Task: estimate the DFT (PBEsol) result for ZnGeO3 (R-3c).
Answer: frequency of the lowest Γ-point optical mode (negative values denote imaginary frequencies) -124.4 cm⁻¹